FrCuO2 in Cmcm, no. 63 was studied in HSE, where its ΔH_f equals -0.89 eV per atom.
PbMgAsO4F in C2/c, no. 15 was studied in HSE, where its ΔH_f equals -2.03 eV per atom.
SnPb2CdTe4 in P2/m was studied in PET-OMAD-S (machine-learned potential), where its ΔH_f equals -0.32 eV per atom.
Within r²SCAN, La4YAl3O12 in P-1, no. 2 is found to have a ΔH_f of -3.65 eV per atom.